Calculated properties

## AlGa₂O₆Sc (C2/c, no. 15)
DFT (PBEsol) results
bulk modulus K: 175 GPa

## Hg₃MgSTe₃ (Pm, no. 6)
DFT (PBEsol) results
bulk modulus K: 42 GPa

## F₇In₃Se (P3m1, no. 156)
rVV10 results
bulk modulus K: 18 GPa

## CoCr₅ (Cmmm, no. 65)
MACE-MPA-0 (machine-learned potential) results
bulk modulus K: 171 GPa

## NiAg8 (I4/mmm)
PET-OMat-S (machine-learned potential) results
bulk modulus K: 96 GPa

## Cu₅Pd₆V (Cmmm, no. 65)
PET-OMat-S (machine-learned potential) results
bulk modulus K: 157 GPa

## Ca₃Ga₂Ge₄ (C2/m, no. 12)
PET-MAD-S 1.6 (machine-learned potential) results
bulk modulus K: 52 GPa

## Pd₂TiZn (I4/mmm, no. 139)
DFT (PBEsol) results
bulk modulus K: 179 GPa